Computed values

When the fcc Cu Σ27(115)[1-10] symmetric tilt grain boundary with a solute Co atom (solute swapped for a Cu atom 1.4 Å from the plane of the boundary, one per 1.00 nm² of boundary area) is calculated with r²SCAN (remark: this method missed its lab check), the segregation energy from a substitutional site in bulk Cu (negative if bound) is 0.07 eV.